First-principles data

HgTe9 [C2, no. 5] by r²SCAN+rVV10 -> total magnetic moment per atom 0.0 μB/atom
Ba7Pt2Bi2 [Imm2] by r²SCAN+rVV10 -> average volume per atom 40 Å^3/atom
TlScTe2 [R-3m] by HSE -> computed Eg^dir 1.22 eV, bandgap calculated with spin–orbit coupling (SOC) 0.50 eV, ρ_calc 6.58 g cm⁻³, signed distance to the hull of all other phases (positive above) -56 meV/atom
LiSiAsTe [Pca21, no. 29] by r²SCAN -> formation energy -0.5 eV per atom
KMn4GeAs2 [P4/mmm, no. 123] by r²SCAN -> average volume per atom 21 Å^3/atom
bismuth antimonide [R-3m, no. 166] by r²SCAN+rVV10 -> total magnetic moment per atom 0.0 μB/atom
BaPtF4 [I4/mcm, no. 140] by HSE -> computed band gap 4.2 eV
half-Heusler HfCoBi [F-43m] by Meep, on r²SCAN with the gap of HSE06 -> wire grid polarizer contrast ratio at 365 nm 52.1 dB, transmittance of the wire-grid polariser at a wavelength of 365 nm 56 %
Ni4Bi3 [Cmcm], (201) surface, no spin by r²SCAN+rVV10 -> surface energy 0.8 J/m²
Ni5Ga2Te2 [P-3m1, no. 164] by r²SCAN (remark: the magnetic order is undecided) -> total magnetic moment per atom 0.1 μB/atom
orthorhombic GeS [Pnma] by r²SCAN+rVV10 -> bulk modulus K 31 GPa [experimental value: bulk modulus 40.7 GPa (alpha-SnS type)]
CoAl5Te3O18 [P321, no. 150] by r²SCAN -> ρ_calc 5.60 g cm⁻³, signed distance to the hull of all other phases (positive above) 61 meV/atom, crystal binding energy relative to isolated atoms 5.11 eV per atom
Tl6Se3I [P21/m, no. 11] by r²SCAN+rVV10 -> modulus of rigidity (G) 6 GPa, Young's modulus 15 GPa
Mg3Ga2B10 [P6/mmm, no. 191] by r²SCAN -> formation energy 0.0 eV per atom
PdAg [P63/mmc], (20-23) surface by r²SCAN -> surface energy 1.3 J/m²
SmNi2B2C [I4/mmm, no. 139] by r²SCAN -> average volume per atom 11 Å^3/atom